amorphous InGaZnO₄ (a-InGaZnO₄), O atom (of a hydroxyl; neighbours Ga at 1.87 Å (which has 4 O), In at 2.21 Å (6 O); H at 0.991 Å; 0.99 Å from the defect) at interstitial H (charge +1; as a hydroxyl; nearest metals Ga at 2.4 Å, Ga at 2.5 Å, In at 2.5 Å, In at 2.6 Å and Zn at 3.3 Å), spectrum broadened by 1 eV, photon energies calibrated using the experimental ZnO peak
functional: LAK with a full core hole on r2SCAN geometries
remark: not checked against measurements; a learned potential made the glass
O K-edge σ_abs at peak 1 of 2: 1.20 Mb
absolute height of the 2nd of 2 peaks in the oxygen K-edge absorption spectrum: 1.23 Mb